Task: estimate the r²SCAN result for tetragonal Bi₄Pu₂Zn (P4̄m2, tetragonal).
Answer: density 11.29 g/cc, energy relative to competing phases 13 meV/atom, cohesive energy of the solid 2.92 eV/atom and Fermi-level density of states 0.54 per eV per atom

Q: What does r²SCAN give for trirutile CoO₆Sb₂?
A: The density is 6.53 g/cc, the energy relative to competing phases is -67 meV/atom and the cohesive energy of the solid is 4.50 eV/atom.

Task: estimate the r2SCAN+U result for triclinic Mo₇O₅₆P₁₆Ru (P1̄, triclinic).
Answer: density 3.48 g/cc and energy relative to competing phases 6 meV/atom

Q: What does r²SCAN give for Sr3PbI8 (P63mc)?
A: The density is 4.22 g/cc, the energy relative to competing phases is 10 meV/atom and the cohesive energy of the solid is 3.16 eV/atom.

Task: estimate the r²SCAN result for tetragonal OV₅₄ (P4/mmm, tetragonal) (spin polarization neglected).
Answer: density 6.37 g/cc, cohesive energy of the solid 4.73 eV/atom and Fermi-level density of states 1.508 per eV per atom

Q: What does r2SCAN+U+rVV10 give for gamma-FeHO₂ (Cmc2₁, orthorhombic)?
A: The density is 4.01 g/cc and the energy relative to competing phases is 31 meV/atom.
Experimentally, it has a density of 3.961 g/cm³ (lepidocrocite, X-ray).

Q: What does r2SCAN+U give for Mg2TiO4 (Cmmm)?
A: The density is 3.54 g/cc and the energy relative to competing phases is 81 meV/atom.
Experimentally, Mg2TiO4 (Fd-3m) has a density of 3.52 g/cm³ (single crystal, synthetic octahedral crystals, specific gravity).

Task: estimate the r2SCAN+rVV10 result for monoclinic Bi₂₄IrSb₇Se₄₈ (Cm, monoclinic).
Answer: density 7.02 g/cc, energy relative to competing phases 51 meV/atom and cohesive energy of the solid 3.08 eV/atom